Computed values

Calculations on a neutral O vacancy in HgCd2O3 (space group R-3m) (O-rich) with r2SCAN yield a formation energy E$_f$ of 1.5 eV.
Calculations on PbZr$_2$O$_6$ (lead zirconium oxide) (space group Pbca) with HSE06 yield a calculated bandgap energy of 2.2 eV.
With r2SCAN+rVV10, we obtain for the (001) surface plane of Pb$_2$Bi$_2$O$_4$Te (space group I4/mmm) a surface energy σ of 0.2 J m⁻².
Calculations on Y$_2$IrO$_6$ (yttrium iridium oxide) (space group P2$_1$/c) with r2SCAN yield an E$_{form}$ of -2.5 eV/atom.
Calculations on the (201) surface plane of intermetallic BaCuGa (space group P2$_1$3) with r2SCAN yield a workfunction of 2.8 eV.
With r2SCAN, we obtain for Pt$_3$Ge (platinum germanide) (space group Imma) a net spin moment of 0.0 μB per atom.
With r2SCAN, we obtain for intermetallic WNiPt (space group C2/c) a net spin moment of 0.0 μB per atom.
With HSE06 with spin-orbit coupling, we obtain for ordered In$_{0.5}$Al$_{0.5}$SiSe$_2$S (space group I4/mcm) an E$_g$,dir − E$_g$ (HSE06+SOC) of 0.65 eV and a HSE06 band gap reduction due to spin-orbit coupling of 0.01 eV.
With r2SCAN+rVV10, we obtain for Ca$_3$Ni$_2$Ge$_2$Se$_3$ (space group I4/mmm) a modulus of rigidity of 28 GPa and a Young's modulus (Y) of 73 GPa.
With r2SCAN, we obtain for the (10$\bar{1}$1) surface plane of CaPa$_2$CO$_4$ (space group R$\bar{3}$m) (remark: may be polar) a surface energy σ of 1.7 J m⁻².
Calculations on α-Na3PO4 (space group P-421c) with r2SCAN yield a modulus of rigidity of 29 GPa and a Young's modulus (Y) of 75 GPa.
Calculations on neutral Vac$_\text{N}$ in BaZrN$_2$ (barium zirconium nitride) (space group P4/nmm) with r2SCAN yield a change in total cell magnetization due to one vacancy of 0.00 Bohr magnetons.
With a fit to the RPA's screening (on r2SCAN's bands), we obtain for Bi3O4I (space group P4/mmm) a screening parameter μ of 1.28 Å⁻¹.
With r2SCAN, we obtain for intermetallic Nb$_6$HgBi (space group Cmcm) an average volume per atom of 21 Å^3/atom.
Calculations on BaSr$_2$Ti$_2$O$_7$ (barium strontium titanium oxide) (space group I4/mmm) with r2SCAN yield an E$_{form}$ of -3.4 eV/atom.
With r2SCAN, we obtain for Mn$_3$SnGe$_2$ (manganese tin germanide) (space group P6/mmm) a maximum local moment m$_{max}$ of 3.24 Bohr magnetons, a μ$_{0M}$ of 0.00 T, a magnitude of the spin polarisation P at the Fermi energy of 0.00 % and a magnetic energy difference ΔE = E$_{other}$ − E$_{FM}$ (lowest-energy other order) of -17 meV per magnetic atom.
Calculations on B$_6$PoO$_{12}$ (space group R$\bar{3}$) with HSE06 yield a calculated bandgap energy of 2.9 eV.
With r2SCAN, we obtain for Ta$_6$In$_3$C$_4$ (tantalum indium carbide) (space group R3m) a K$_0$ of 168 GPa.
With r2SCAN, we obtain for CsTlLa2Th2Ti2O12 (space group P4mm) a net spin moment of 0.0 μB per atom.
Calculations on Ca$_2$Mg$_2$ZrSi$_3$O$_{12}$ (space group I4$_1$/acd) with HSE06 yield a calculated minimum vertical gap between the valence and conduction bands of 4.86 eV.
With band alignment in G0W0 (on r2SCAN's bands), we obtain for the (001) surface plane of HgZn(SH)SCl (space group P2$_1$/m) a G0W0 ionization potential of 8.13 eV and an EA (G0W0) of 5.03 eV.
With the study of adsorption in HSE06+D4 (starting from r2SCAN+rVV10's structures), we obtain for the (114) surface plane of ordered Hg$_{0.25}$Cd$_{0.5}$Zn$_{0.25}$Te (space group P$\bar{4}$m2) a ΔE_O* (HSE06+D4) of 1.93 eV, a ΔE_S* (HSE06+D4) of 0.47 eV and an E$_{ads}$(O) − E$_{ads}$(S) (HSE06+D4) of 1.46 eV.
Calculations on La3SbTe2 (space group P-3m1) with r2SCAN+rVV10 yield an average volume per atom of 34 Å^3/atom.
Calculations on SrZnSi (strontium zinc silicide) (space group P6$_3$/mmc) (temperature: 1600) with PET-MAD, by classical dynamics yield a mean linear thermal expansion coefficient from 300 to 1600 K by molecular dynamics with a universal interatomic potential of 16.8 ppm/°C.